Calculated properties

[r2SCAN+rVV10] rhombohedral InSbTe2 (R3m): mean Bader basin volume (In) = 29.9 Å³, mean Bader basin volume (Sb) = 25.7 Å³, mean Bader basin volume (Te) = 37.6 Å³
[DFT-r2SCAN] YMg3Zn4 (P4/mmm): mean Bader basin volume (Y) = 16.6 Å³, mean Bader basin volume (Mg) = 6.8 Å³, mean Bader basin volume (Zn) = 28.1 Å³
[r2SCAN+rVV10] tetragonal La2SnBi4 (I4/mmm): mean Bader basin volume (La) = 24.6 Å³, mean Bader basin volume (Sn) = 29.1 Å³, mean Bader basin volume (Bi) = 37.9 Å³
[r2SCAN+U] rhombohedral Ba2LuWO6 (R-3m): mean Bader basin volume (Ba) = 22.3 Å³, mean Bader basin volume (Lu) = 11.3 Å³, mean Bader basin volume (W) = 9.4 Å³, mean Bader basin volume (O) = 13.3 Å³
[r2SCAN+U] monoclinic La2CoSnO6 (P21/c): mean Bader basin volume (La) = 17.9 Å³, mean Bader basin volume (Co) = 9.1 Å³, mean Bader basin volume (Sn) = 9.6 Å³, mean Bader basin volume (O) = 12.8 Å³
[DFT-r2SCAN] monoclinic Rb3VO(CO3)(O2)2 (Cm): mean Bader basin volume (Rb) = 25.9 Å³, mean Bader basin volume (V) = 6.5 Å³, mean Bader basin volume (C) = 3.6 Å³, mean Bader basin volume (O) = 15.6 Å³
[r2SCAN+rVV10] monoclinic C8H16Au2N8Zn (C2/m): mean Bader basin volume (Zn) = 9.6 Å³, mean Bader basin volume (Au) = 26.0 Å³, mean Bader basin volume (C) = 9.7 Å³, mean Bader basin volume (N) = 17.0 Å³, mean Bader basin volume (H) = 5.1 Å³
[r2SCAN+rVV10] C24H36CoN2O8 (P1): mean Bader basin volume (N) = 8.7 Å³, mean Bader basin volume (H) = 5.6 Å³, mean Bader basin volume (Co) = 9.6 Å³, mean Bader basin volume (C) = 9.2 Å³, mean Bader basin volume (O) = 16.5 Å³
[r2SCAN+U] monoclinic SrV6O11 (P21/m): mean Bader basin volume (Sr) = 16.2 Å³, mean Bader basin volume (V) = 7.6 Å³, mean Bader basin volume (O) = 11.8 Å³
[r2SCAN+rVV10] orthorhombic La4AsTe3 (Cmmm): mean Bader basin volume (La) = 24.4 Å³, mean Bader basin volume (As) = 36.4 Å³, mean Bader basin volume (Te) = 42.5 Å³
[DFT-r2SCAN] tetragonal Hf2ZrGa2 (P4/mbm): mean Bader basin volume (Hf) = 17.4 Å³, mean Bader basin volume (Zr) = 18.3 Å³, mean Bader basin volume (Ga) = 21.9 Å³
[r2SCAN+U] NaCu4(AsO4)3 (C2/c): mean Bader basin volume (Na) = 8.8 Å³, mean Bader basin volume (Cu) = 10.5 Å³, mean Bader basin volume (As) = 7.6 Å³, mean Bader basin volume (O) = 14.0 Å³
[r2SCAN+rVV10] triclinic RbTlHg2Cl8 (P-1): mean Bader basin volume (Rb) = 29.1 Å³, mean Bader basin volume (Tl) = 18.1 Å³, mean Bader basin volume (Hg) = 23.9 Å³, mean Bader basin volume (Cl) = 31.1 Å³
[r2SCAN+rVV10] rhombohedral YAgTeS (R-3m): mean Bader basin volume (Ag) = 21.6 Å³, mean Bader basin volume (Y) = 15.4 Å³, mean Bader basin volume (Te) = 35.8 Å³, mean Bader basin volume (S) = 28.8 Å³
[DFT-r2SCAN] cubic TiVRuAl (F-43m): mean Bader basin volume (Ti) = 10.0 Å³, mean Bader basin volume (V) = 12.9 Å³, mean Bader basin volume (Ru) = 25.6 Å³, mean Bader basin volume (Al) = 9.4 Å³
[DFT-r2SCAN] NiAs-type MoN: mean Bader basin volume (Mo) = 10.8 Å³, mean Bader basin volume (N) = 9.1 Å³
[DFT-r2SCAN] orthorhombic Ag2SbAsS4 (Imma): mean Bader basin volume (Ag) = 18.4 Å³, mean Bader basin volume (Sb) = 19.4 Å³, mean Bader basin volume (As) = 16.4 Å³, mean Bader basin volume (S) = 22.1 Å³
[r2SCAN+rVV10] CdPoAt (C2/m): mean Bader basin volume (Cd) = 24.9 Å³, mean Bader basin volume (Po) = 43.9 Å³, mean Bader basin volume (At) = 50.8 Å³
[DFT-r2SCAN] rhombohedral Ti2GaC (R-3m): mean Bader basin volume (Ti) = 9.7 Å³, mean Bader basin volume (Ga) = 22.1 Å³, mean Bader basin volume (C) = 13.0 Å³
[r2SCAN+rVV10] monoclinic C12H10Cl2N2S2 (P21/c): mean Bader basin volume (C) = 10.2 Å³, mean Bader basin volume (H) = 7.1 Å³, mean Bader basin volume (N) = 17.2 Å³, mean Bader basin volume (S) = 25.2 Å³, mean Bader basin volume (Cl) = 28.6 Å³
[DFT-r2SCAN] Zr6PtGa (Pm-3): mean Bader basin volume (Zr) = 18.1 Å³, mean Bader basin volume (Pt) = 29.8 Å³, mean Bader basin volume (Ga) = 25.0 Å³
[DFT-r2SCAN] hexagonal CeIr3B2 (P6/mmm): mean Bader basin volume (Ce) = 17.3 Å³, mean Bader basin volume (Ir) = 16.8 Å³, mean Bader basin volume (B) = 6.9 Å³
[r2SCAN+rVV10] triclinic C6H5O2N (P-1): mean Bader basin volume (C) = 9.1 Å³, mean Bader basin volume (H) = 4.9 Å³, mean Bader basin volume (O) = 17.4 Å³, mean Bader basin volume (N) = 13.7 Å³
[DFT-r2SCAN] orthorhombic Ca3Zn2In3 (Cmcm): mean Bader basin volume (Ca) = 15.9 Å³, mean Bader basin volume (Zn) = 25.1 Å³, mean Bader basin volume (In) = 35.6 Å³
[DFT-r2SCAN] rhombohedral YMg3Rh8 (R3m): mean Bader basin volume (Y) = 14.2 Å³, mean Bader basin volume (Mg) = 6.1 Å³, mean Bader basin volume (Rh) = 20.4 Å³
[DFT-r2SCAN] orthorhombic Y2MgRu (Pnma): mean Bader basin volume (Y) = 20.1 Å³, mean Bader basin volume (Mg) = 19.5 Å³, mean Bader basin volume (Ru) = 42.3 Å³
[DFT-r2SCAN] tetragonal Zr2Pd2GaSb (I-42d): mean Bader basin volume (Zr) = 15.2 Å³, mean Bader basin volume (Pd) = 22.8 Å³, mean Bader basin volume (Ga) = 19.9 Å³, mean Bader basin volume (Sb) = 26.9 Å³
[DFT-r2SCAN] rhombohedral Sr2PdPtO6 (R-3): mean Bader basin volume (Sr) = 15.2 Å³, mean Bader basin volume (Pd) = 11.3 Å³, mean Bader basin volume (Pt) = 12.2 Å³, mean Bader basin volume (O) = 11.7 Å³
[DFT-r2SCAN] monoclinic PdAu3Al (C2/m): mean Bader basin volume (Pd) = 17.3 Å³, mean Bader basin volume (Au) = 19.6 Å³, mean Bader basin volume (Al) = 5.8 Å³
[r2SCAN+rVV10] tetragonal Cs2Sr2BiSb (P4mm): mean Bader basin volume (Cs) = 46.8 Å³, mean Bader basin volume (Sr) = 23.8 Å³, mean Bader basin volume (Bi) = 72.7 Å³, mean Bader basin volume (Sb) = 70.7 Å³
[DFT-r2SCAN] orthorhombic Y3ScZn2 (Pmc21): mean Bader basin volume (Y) = 19.7 Å³, mean Bader basin volume (Sc) = 16.6 Å³, mean Bader basin volume (Zn) = 35.6 Å³
[DFT-r2SCAN] WMoRuRh (Pmmm): mean Bader basin volume (W) = 14.2 Å³, mean Bader basin volume (Mo) = 13.3 Å³, mean Bader basin volume (Ru) = 15.4 Å³, mean Bader basin volume (Rh) = 15.5 Å³